Within rev-vdW-DF2, N(CH3)3 adsorbed on Ir(111) is found to have a d(N_ads–Ir_surf), shortest of 2.26 Å and a r(C–N) within the adsorbate of 1.49 Å.